compound  symmetry  system  theory  remark  result
OH-terminated amorphous SiO2 (4.1 OH nm⁻²)  -  band of the O-H stretch of hydrogen-bonded OH bonded to Si (the lower in wavenumber of 2 such; one mode per cell) at the reacting site before the step O-H* + SiMe3(OMe) → O-SiMe2(OMe)* + CH4, slab model with a cell area of 1.5 nm²  r2SCAN+rVV10  such values missed their lab check in r2SCAN+rVV10; one small patch, and a learned potential made the glass  harmonic vibrational wavenumber ν̃ 3513 cm^-1; harmonic wavenumber with deuterium substituted for hydrogen 2563 cm^-1
GaN(10-10) with one NH2 on each top Ga and one H on each top N, after adsorption of 6.1 HF per nm²  -  in-plane supercell area: 0.99 nm2  r2SCAN+rVV10  -  energy of the highest occupied electronic state in the slab's upper half, with the vacuum level at zero -5.68 eV; E_LUMO − E_vac for the upper half of the slab -2.74 eV
clean Cu(111) surface  -  surface Cu atom (bonded to H and 9 Cu, and to Si of the adsorbate; 0.1 Å above the adsorbate-free surface's top heavy atom; one of 2 alike) beside intact adsorbed (di-sec-butylamino)silane, adsorbed at a surface density of 1.14 × 10¹⁴ per cm²  r2SCAN ΔSCF on r2SCAN+rVV10 geometries  its lab check passed, but had no case like this  E_B(Cu 2p3/2) (E_F = 0, calibrated to one experimental line) 933.32 eV; Cu 2p3/2 chemical shift referenced to the substrate's own Cu 2p3/2 line 0.51 eV; initial-state part of BE(Cu 2p3/2) − BE(substrate Cu 2p3/2) 0.71 eV; final-state (screening) contribution to the Cu 2p3/2 binding energy shift from the substrate line -0.20 eV
amorphous In-Zn-O with In:Zn = 5:1  -  H atom (of a hydroxyl; nearest O at 1.000 and 1.56 Å; its O has Zn at 2.01 Å (which has 4 O), In at 2.08 Å (5 O), Zn at 2.30 Å (5 O)) at interstitial H (charge -1; as a hydroxyl; nearest metals Zn at 2.5 Å, Zn at 2.6 Å, In at 2.7 Å, In at 2.7 Å and In at 2.8 Å)  HSE06 on r2SCAN geometries  such values missed their lab check, which had only other elements; a learned potential made the glass; it may ionize in a larger cell; metals trap two of the electrons, and in HSE06 such forms are almost never as stable as charge +1  ²H quadrupole coupling constant C_Q 0.184 MHz; asymmetry parameter of the nuclear quadrupole interaction 0.05
Si0.5Ge0.5(001)-2×1 (clean)  -  band of the bend of SiH bonded to two Ge and Si (2 modes per cell) at the reacting site after the step Si2H6(g) → Si2H5* + H* (at the two atoms of one dimer (bare Si and bare Si)), slab model with a cell area of 2.5 nm²  r2SCAN+rVV10  the product may have lower forms  ω_harm (intensity-weighted mean) 618 cm^-1; harmonic wavenumber with deuterium substituted for hydrogen 463 cm^-1
a-La2O3  -  reaction La-O + H2O → La-OH + H-O of one molecule with one La-O bond, single representative site, r(La–O) = 2.34 Å, 7 O on the attacked La, 4 La on the leaving O, angles to the bond 96°/102°/102°  r2SCAN+rVV10  a learned potential made the glass; other bonds change too; the attacked bond doesn't fully break; the search may have missed a lower form  ZPE correction to the reaction energy (from the gas-phase molecule and pristine glass) 0.10 eV
gallium arsenide GaAs  -  pair made of a vacancy on the As sublattice and a Ga antisite on the As site, spin magnetic moments of 1 and 0 μB in charge states -2 and -3, respectively, metastable in charge state -2  HSE06 + one-dimensional multiphonon theory  one charge is never the lowest (negative U); the same atoms are lower as another defect; such values missed their lab check badly, and real capture can be far faster  σ_n (direct multiphonon, 300 K, q = -2) 5e-19 cm²; σ_n (direct multiphonon, 150 K, q = -2) 1.5e-19 cm²; σ_n (direct multiphonon, 450 K, q = -2) 7.4e-19 cm²; direct multiphonon rate coefficient for electron capture at T = 300 K into the defect with initial charge q = -2 2.4e-11 cm³/s; local Arrhenius activation energy of the electron-capture cross-section σ_n at about 300 K, trap charge -2 before capture 0.03 eV
HfSiO4  I41/amd  Co at the Hf position, charge -1, spin 2, about C2v symmetry, nucleus: Hf with 8 O at 2.10 to 2.28 Å, 3.49 Å from the atom with the most spin, mean of 2 alike  DD-PBE0 on HSE06 geometries  hardly checked against measurements for such a metal; the isotropic part lacks core polarization  ¹⁷⁷Hf isotropic hyperfine parameter a_iso -1.31 MHz; ¹⁷⁷Hf dipolar HFC A_dip (A∥ = A_iso + 2A_dip) -0.09 MHz
zinc oxide ZnO  -  pair made of Na at the Zn position and Na at the Zn position, charge -1, spin 1/2, about Cs symmetry, nucleus: Na with 4 O at 2.14 to 2.27 Å, part of the defect, 2.27 Å from the atom with the most spin  PBEsol on HSE06 geometries  another electronic state than HSE06's; the isotropic part lacks core polarization  isotropic ²³Na HFCC -4.42 MHz; anisotropic HFCC b for Na-23 (A_parallel = a + 2b) 0.78 MHz
amorphous In2O3  -  O atom (of a hydroxyl; neighbours In at 2.32 Å (which has 6 O), In at 2.32 Å (5 O), In at 2.38 Å (5 O); H at 0.977 Å; 0.98 Å from the defect) at an O vacancy holding two H (charge +2; as one H on metal and a hydroxyl; the missing O was bonded to 4 In; nearest metals In at 2.1 Å, In at 2.1 Å, In at 2.4 Å, In at 2.6 Å and In at 3.5 Å)  LAK ΔSCF on r2SCAN geometries  a learned potential made the glass; without the cell's charged background, about 0.2 eV higher per unit of positive charge  core-electron binding energy shift ΔCEBE of O 1s from the O mean in the defect-free film 2.46 eV
ruthenium (10-10) surface, bare before adsorption, with 6.5 × 10¹⁴ I atoms/cm² adsorbed  -  removal of one surface atom as Ru(g), in-plane supercell area: 0.92 nm2  rev-vdW-DF2//r2SCAN+rVV10  not checked against measurements; an upper bound; its electronic state is in doubt; r2SCAN+rVV10's magnetism here may be an artefact  removal energy at the easiest site found, with any ligands taken from the surface 8.01 eV
amorphous In-Zn oxide (In:Zn = 1:1)  -  O atom (bonded to 3 In; 3.02 Å from the defect) at an O vacancy holding one H (charge +1; as H on metal; the missing O was bonded to 1 In and 2 Zn; nearest metals Zn at 1.8 Å, Zn at 1.9 Å, In at 2.4 Å, In at 3.4 Å and Zn at 3.5 Å)  r2SCAN meta-GGA  not checked against measurements; a learned potential made the glass; without the cell's charged background, about 0.2 eV higher per unit of positive charge; with the core hole its sign may differ  O 1s binding energy shift in the initial-state approximation, relative to the O mean in the pristine film -0.24 eV; initial-state O 1s core-level binding energy shift relative to the same atom in the defect-free structure -0.01 eV
gaseous Ni(allyl)(hfac)⁻  -  doublet, anion of: (allyl)(hexafluoroacetylacetonato)nickel  B2GP-PLYP-D3(BJ)//ωB97X-D3(BJ)  -  electronic spin-state splitting E_quartet − E_doublet 0.89 eV
a-InGaZnO4  -  reaction Zn-O + NH3 → Zn-NH2 + H-O of one molecule with one Zn-O bond, at one 1.97 Å bond picked for a low transition state, with the attacked Zn bonded to 5 O, and the leaving O to 2 Zn, 1 Ga and 1 In at angles of 91°, 104° and 148° to the bond  r2SCAN+rVV10  this method missed its lab check on reaction energies; a learned potential made the glass; other bonds change too; the search is unsure in glasses with a metal; the attacked bond doesn't fully break; includes a lasting rearrangement of the glass  ΔE_rxn (vs. free molecule + empty glass, negative = favourable) -0.32 eV
the reactant complex of the gas-phase ligand exchange SnH3Cl + AlH3 → SnH4 + AlH2Cl  -  singlet  PW6B95-D3(BJ)//ωB97X-D3(BJ)  not checked against measurements  enthalpy at 298 K with respect to the infinitely separated reactants -53.0 kJ/mol
(2×1)-reconstructed Si(100) surface with each dimer atom capped by one F  -  N atom (bonded to 2 C and Ta, and to Si of the surface) of intact adsorbed Ta(NMe2)5, adsorbed at a surface density of 0.85 × 10¹⁴ per cm²  r2SCAN ΔSCF on r2SCAN+rVV10 geometries  not checked against measurements; at best metastable, as a reacted form is lower  nitrogen 1s core-level binding-energy shift relative to N bonded to 2 C and Ta in gaseous Ta[N(CH3)2]5, mean of 5 atoms of this kind 2.22 eV; initial state contribution to the N 1s XPS shift relative to N bonded to 2 C and Ta in Ta(NMe2)5 vapour, mean of 5 such atoms 3.64 eV; core-hole screening contribution to the nitrogen 1s shift relative to N bonded to 2 C and Ta in gaseous Ta(NMe2)5, mean of 5 such atoms -1.42 eV